tetragonal Pb1 Sr1 [P4/mmm, no. 123] was studied in DFT (PBEsol) (remark: doubtful: the cell and its end members may not have kept one structure), where its mixing energy relative to Sr and Pb in the Fm-3m structure equals -556.0 meV per atom.